Computed values

1. N on O's site in amorphous In-Ga-Zn oxide (In:Ga:Zn = 3:1:2), at an O site originally bonded to In at 2.07 Å, In at 2.13 Å, In at 2.15 Å, Fermi level at the conduction band minimum, against ½N2 and ½O2: HISS (remark: a learned potential made the glass; not checked against measurements, and a related check on crystals missed; a single hole may be bound too weakly; one site in one model) formation energy (charge 0) 4.67 eV
2. reactant adduct in the vapor-phase protolysis step HfF₄ + N₂H₄ → Hf(NH₂NH)F₃ + HF, calculated as a singlet: ωB97X-D3(BJ) H-F distance (bond that the reaction forms) 2.15 Å, H-F Mayer bond order (bond that the reaction forms) 0.03